The reaction Ge2H6 → GeH3* + GeH3* on clean Ge(100)-p(2×2) with buckled dimers (1.28 nm² cell, gas at 10 Pa) was studied in transition-state theory on r2SCAN+rVV10 (remark: this method missed its lab check on sticking probabilities; a lower path may exist; other bonds change too; the product can fall back, so it assumes a further step that takes 1 s; with estimated vibrations), where its log10 of the net rate per site in s⁻¹, ignoring competing reactions (150 °C) equals -5.5, its log10 of the net rate per site in s⁻¹, ignoring competing reactions (250 °C) equals -6.6, its log10 of the net rate per site in s⁻¹, ignoring competing reactions (350 °C) equals -7.3 and its log10 of the net rate per site in s⁻¹, ignoring competing reactions (450 °C) equals -7.8.

Within HISS, an interstitial O2 molecule in amorphous In-Ga-Zn oxide (In:Ga:Zn = 2:3:1) (at a site beside a void where it rests at charge 0 as a triplet O2 molecule, with O bonded to no metal, and O bonded to no metal, Fermi level at the conduction band minimum, against O2 gas) (remark: a learned potential made the glass; not checked against measurements, and a related check on crystals missed; without dispersion; one site in one model) is found to have a formation energy (charge 0) of 1.11 eV, a formation energy (charge -1) of 0.28 eV and a formation energy (charge -2) of -1.40 eV.

The reaction H* + H* → H2(g) (recombinative desorption) at two neighbouring top atoms (Ga-H and Ga-H) on H-covered GaN(0001), with one Al atom in the nearest like top site that isn't bonded to the site (H on three top atoms in four, 1.05 nm² cell) was studied in r2SCAN+rVV10 (remark: this method missed its lab check on barriers), where its activation barrier equals 2.54 eV and its reverse barrier (from the adsorbed products) equals 0.38 eV.

Within optB88-vdW//rev-vdW-DF2, the conversion of adsorbed Ni(tmeda)Cl2 and adsorbed AlCl2 to adsorbed Ni(tmeda)Cl and adsorbed AlCl3 on the Al/Ni termination of NiAl(110) (tmeda: tetramethylethylenediamine) (remark: the same calculation in rev-vdW-DF2 missed its lab check; the saddle is only one stage's, and another may be higher; a lower minimum lies just before the saddle; DFT didn't follow the whole path) is found to have an activation barrier from the separately adsorbed reactants of 0.23 eV.